BaCaLaBiO6 (space group P-1) was studied in hybrid DFT (HSE06), where its theoretical energy gap equals 3.43 eV.
RhGeS3 (space group #11) was studied in hybrid DFT (HSE06), where its theoretical energy gap equals 0.00 eV.
Within hybrid DFT (HSE06), cesium silver chromium oxide (Cs3AgCr2O8) (space group #164) is found to have a theoretical energy gap of 4.16 eV.
Within DFT (r2SCAN), Sc2Zr5In intermetallic (space group #38) is found to have a theoretical energy gap of 0.00 eV.
Within r²SCAN+rVV10, Rb6I3Br2Cl (space group #12) is found to have a theoretical energy gap of 4.32 eV.
Within hybrid DFT (HSE06), NaSmSe2 (space group R-3m) (remark: 4f levels left out) is found to have a theoretical energy gap of 2.54 eV.
Within DFT (r2SCAN), Zr3Ti2Al4 intermetallic (space group #12) is found to have a theoretical energy gap of 0.00 eV.
Na4HgSb2 (space group R-3m) was studied in hybrid DFT (HSE06), where its theoretical energy gap equals 1.27 eV.